amorphous germanium-arsenic-antimony-tellurium (6 at.% Ge, 44 at.% As, 13 at.% Sb and 37 at.% Te) / r2SCAN with HSE06's shift (remark: a learned potential made the glass) / refractive index at 1550 nm 4.483
amorphous germanium-antimony-tellurium-sulfur (47 at.% Ge, 23 at.% Sb, 12 at.% Te and 18 at.% S) / r2SCAN with HSE06's shift (remark: a learned potential made the glass) / refractive index at 1550 nm 4.709
amorphous P11Se62S27 / r2SCAN with HSE06's shift (remark: a learned potential made the glass) / refractive index at 1550 nm 2.454
amorphous silicon-tellurium-sulfur (11 at.% Si, 39 at.% Te and 50 at.% S) / r2SCAN with HSE06's shift (remark: a learned potential made the glass) / refractive index at 1550 nm 3.283
amorphous germanium-antimony-selenium (15 at.% Ge, 25 at.% Sb and 60 at.% Se) / r2SCAN with HSE06's shift (remark: a learned potential made the glass) / refractive index at 1550 nm 3.013
amorphous Ge25Se50Te25 / r2SCAN with HSE06's shift (remark: a learned potential made the glass) / refractive index at 1550 nm 2.944
amorphous gallium-germanium-tellurium-selenium (27 at.% Ga, 5 at.% Ge, 47 at.% Te and 21 at.% Se) / r2SCAN with HSE06's shift (remark: a learned potential made the glass) / refractive index at 1550 nm 3.671
amorphous germanium-tellurium-sulfur (33 at.% Ge, 17 at.% Te and 50 at.% S) / r2SCAN with HSE06's shift (remark: a learned potential made the glass) / refractive index at 1550 nm 2.464
amorphous germanium-tellurium (21 at.% Ge and 79 at.% Te) / r2SCAN with HSE06's shift (remark: a learned potential made the glass) / refractive index at 1550 nm 4.522
amorphous germanium-silicon-antimony-tellurium (5 at.% Ge, 20 at.% Si, 45 at.% Sb and 30 at.% Te) / r2SCAN with HSE06's shift (remark: a learned potential made the glass) / refractive index at 1550 nm 4.844
amorphous As15Se73S12 / r2SCAN with HSE06's shift (remark: a learned potential made the glass) / refractive index at 1550 nm 2.671
amorphous germanium-silicon-antimony-sulfur (50 at.% Ge, 7 at.% Si, 13 at.% Sb and 30 at.% S) / r2SCAN with HSE06's shift (remark: a learned potential made the glass) / refractive index at 1550 nm 3.976
amorphous germanium-tellurium-sulfur (26 at.% Ge, 24 at.% Te and 50 at.% S) / r2SCAN with HSE06's shift (remark: a learned potential made the glass) / refractive index at 1550 nm 2.489
amorphous germanium-selenium (24 at.% Ge and 76 at.% Se) / r2SCAN with HSE06's shift (remark: a learned potential made the glass) / refractive index at 1550 nm 2.428
amorphous germanium-antimony-selenium-sulfur (7 at.% Ge, 35 at.% Sb, 8 at.% Se and 50 at.% S) / r2SCAN with HSE06's shift (remark: a learned potential made the glass) / refractive index at 1550 nm 2.750
amorphous antimony-selenium-sulfur (40 at.% Sb, 55 at.% Se and 5 at.% S) / r2SCAN with HSE06's shift (remark: a learned potential made the glass) / refractive index at 1550 nm 3.252
amorphous germanium-selenium (5 at.% Ge and 95 at.% Se) / r2SCAN with HSE06's shift (remark: a learned potential made the glass) / refractive index at 1550 nm 2.599
amorphous germanium-tellurium-sulfur (16 at.% Ge, 64 at.% Te and 20 at.% S) / r2SCAN with HSE06's shift (remark: a learned potential made the glass) / refractive index at 1550 nm 4.181
amorphous arsenic-tellurium-selenium (7 at.% As, 54 at.% Te and 39 at.% Se) / r2SCAN with HSE06's shift (remark: a learned potential made the glass) / refractive index at 1550 nm 4.172
amorphous tin-germanium-antimony-sulfur (6 at.% Sn, 44 at.% Ge, 20 at.% Sb and 30 at.% S) / r2SCAN with HSE06's shift (remark: a learned potential made the glass) / refractive index at 1550 nm 4.319
amorphous germanium-silicon-tellurium-selenium (40 at.% Ge, 20 at.% Si, 13 at.% Te and 27 at.% Se) / r2SCAN with HSE06's shift (remark: a learned potential made the glass) / refractive index at 1550 nm 3.913
amorphous silicon-tellurium-selenium (39 at.% Si, 33 at.% Te and 28 at.% Se) / r2SCAN with HSE06's shift (remark: a learned potential made the glass) / refractive index at 1550 nm 2.536
amorphous germanium-tellurium-selenium (27 at.% Ge, 38 at.% Te and 35 at.% Se) / r2SCAN with HSE06's shift (remark: a learned potential made the glass) / refractive index at 1550 nm 3.311
amorphous silicon-antimony-tellurium-selenium (20 at.% Si, 28 at.% Sb, 5 at.% Te and 47 at.% Se) / r2SCAN with HSE06's shift (remark: a learned potential made the glass) / refractive index at 1550 nm 3.007
amorphous germanium-antimony-selenium (20 at.% Ge, 14 at.% Sb and 66 at.% Se) / r2SCAN with HSE06's shift (remark: a learned potential made the glass) / refractive index at 1550 nm 2.618
amorphous AsSe9 / r2SCAN with HSE06's shift (remark: a learned potential made the glass) / refractive index at 1550 nm 2.677
amorphous germanium-tellurium-selenium (36 at.% Ge, 30 at.% Te and 34 at.% Se) / r2SCAN with HSE06's shift (remark: a learned potential made the glass) / refractive index at 1550 nm 3.376